DFT results

[PBEsol] α-cristobalite SiO2(101) with 4.9 single silanols per nm², band of the O-H stretch of hydrogen-bonded OH bonded to In and Si (one mode per cell) at the reacting site after the step In-O-H* + HfCl4 → In-O-HfCl3* + HCl (earlier: InMe3 binds at O-H and loses Me as CH4, then H2O replaces the grafted group's Me with OH, releasing CH4 (twice)), 1.6 nm² cell (remark: such values missed their lab check in r2SCAN+rVV10; another conformer than in r2SCAN+rVV10; the product may have lower forms): harmonic frequency ω = 2955 1/cm